Simulation summary

SrPd8P2 (space group No. 12) / r²SCAN / modulus of rigidity 46.9 GPa / tensile modulus 127 GPa / Poisson's ratio σ 0.35 / crystal density 9.29 g/cm^3 / hydrostatic bulk modulus 139 GPa / universal anisotropic index 0.55
Sr2CrPd3As4 (space group P-4m2) / r²SCAN / modulus of rigidity 28.1 GPa / tensile modulus 76.1 GPa / Poisson's ratio σ 0.35 / crystal density 6.98 g/cm^3 / hydrostatic bulk modulus 86.5 GPa / universal anisotropic index 0.43